At the PBEsol level, a Sn-for-As substitution in AlAs (charge -1) shows an isotropic on-site force constant of Sn of 10.8 eV/Å².